| compound | system | functional | remark | E^f (q = -1) [eV] |
|---|---|---|---|---|
| interstitial F in non-crystalline In-Zn oxide of metal ratio In:Zn = 2:1 | at a site where it rests at charge -1 as a fluoride ion, with F bonded to Zn at 1.98 Å, Zn at 1.98 Å, In at 2.46 Å, Fermi level at the conduction band minimum, against ½F2 | r²SCAN | a learned potential made the glass; not checked against measurements; one site in one model | -2.73 |